DFT results

Compound  Space group  Theory  Formation energy [eV/atom]
MgHfF6  P4/mmm  PBE0  -3.8
Fe2ScNbO6  P1, triclinic  r2SCAN+U  -2.6
TlNi2S2  I4/mmm, tetragonal  r2SCAN+rVV10  -0.4
Zr3Fe4Ge4  I4/mmm, tetragonal  DFT (r2SCAN)  -0.5
LiLa2RuO6  R-3, rhombohedral  DFT (r2SCAN)  -2.7
BeCN2  Fdd2  DFT (r2SCAN)  -0.5
potassium vanadium trifluoride  R-3m, rhombohedral  r2SCAN+U  -3.0
Sr3NiO5  I4/mcm  DFT (r2SCAN)  -2.3
NdPb5Sb4  R-3m, rhombohedral  r2SCAN+rVV10  -0.2
Ba2PN3  Cmcm, orthorhombic  DFT (PBE)  -0.8
CsLaAuSb  R3m, rhombohedral  r2SCAN+rVV10  -0.7
Si2OF6  R-3  DFT (r2SCAN)  -3.3
LiMnO3  C2/m  r2SCAN+U  -1.7
Mn2InAsTe  I4mm, tetragonal  DFT (r2SCAN)  -0.4
CsAlF4  P4/nbm  DFT (PBE)  -3.3
MgH5AsO6  P1, triclinic  r2SCAN+rVV10  -1.5
Bi2NbBr2  Immm, orthorhombic  DFT (PBE)  -0.2
cesium tin iodide  Pnma, orthorhombic  r2SCAN+rVV10  -1.0
silicon  P6222, hexagonal  DFT (r2SCAN)  0.2
Cs2Mg4GeSb2  I4/mmm, tetragonal  DFT (r2SCAN)  -0.6
Ag2YTe2I  R3m  DFT (r2SCAN)  -0.8
KCuS  Pnma, orthorhombic  r2SCAN+rVV10  -0.8
LuMn2B2  I4/mmm, tetragonal  DFT (r2SCAN)  -0.5
YMg2Al  Cmcm, orthorhombic  DFT (PBE)  -0.2